DFT-HSE06 gives GaPt2Mg (P4/mmm, no. 123) a cell volume per atom of 14.9 Å³ per atom.
DFT-PBEsol gives Sb2CrO2Te3 (I4/mmm, no. 139) (keeping the Sb2CrO2Se3 lattice) a lowest zone-center optical phonon frequency (negative if imaginary) of 21.99 cm-1.
DFT-HSE06 predicts that CrNb6 (C2/m, no. 12) has a cell volume per atom of 17.0 Å³ per atom.
DFT-PBEsol predicts that In3B2As5 (Imm2, no. 44) (remark: without LO-TO splitting) has a highest Γ-point phonon frequency of 592 cm-1.
DFT-r2SCAN predicts that IGZO (R3m, no. 160) (uniaxial strain ε = -2% along [0001]) has a strain energy per atom of 2.771 meV atom⁻¹ and an axial stress under uniaxial loading (tensile positive) of -3.759 GPa.
DFT-r2SCAN predicts that Zn2TeSe (Cm) (+1.6% biaxial strain in the (001) plane) has a cell volume per atom of 30.4 Å³ per atom.
CAM-B3LYP gives Cu2Al2SeTe3 (C2) a Hill-averaged shear modulus G_H of 29.75 GPa, a Hill-averaged Young's modulus of 75.49 GPa, a ν_VRH of 0.269, a polycrystalline longitudinal sound velocity of 4.319 km/s, a polycrystalline shear wave velocity of 2.429 km/s and an elastic-constant Debye temperature T_D of 270.0 K.
DFT-PBEsol predicts that SrRbH2F (P4/mmm, no. 123) has a formation enthalpy of -1.36 eV/atom.